DFT results

[DD-PBE0] interstitial hydrogen in amorphous indium tin oxide (In:Sn = 1:1) (remark: a learned potential made the glass; leaves out levels buried in the valence band): standard deviation over sites of the filled Kohn-Sham level of H (charge -1) = 0.27 eV
[PBEsol ΔSCF on r2SCAN+rVV10 geometries] AlN(10-10) fully covered with Al-NH2 and N-H groups (one NH2 per top Al, one H per top N), B atom (bonded to 3 Cl, and to N of the surface) of intact adsorbed BCl3, 1.08 nm⁻² coverage (remark: its lab check passed, but had no case like this): core-level B 1s binding energy (from the vacuum level of the adsorbate-free surface, calibrated to one measured line) = 196.73 eV